crystal, symmetry, case, theory, density of states within about 0.2 eV of the Fermi energy [states/eV per atom], energy difference ΔE with respect to the unstrained lattice [meV/atom], avg. in-plane stress (+ = tension) [GPa]
Ag1 Si3 Sr1, No. 107, "(110) biaxial strain, ε = +1.2%", HSE06 hybrid DFT, 0.186, 2.149, 1.446